{"formula": "V4GeSe8", "sg": "F-43m, cubic", "xc": "PBEsol+DMFT", "max. long-lived d moment (PM state) [Bohr magnetons]": 1.519, "maximum short-time (τ = 0) d-shell moment [Bohr magnetons]": 2.278}
{"formula": "Ga2PdY", "sg": "Cmcm, orthorhombic", "case": "(010) face, 15.0 Å film", "xc": "PBEsol+DMFT", "max. long-lived d moment (PM state) [Bohr magnetons]": 0.011, "maximum short-time (τ = 0) d-shell moment [Bohr magnetons]": 0.789, "QP mass enhancement": 1.003}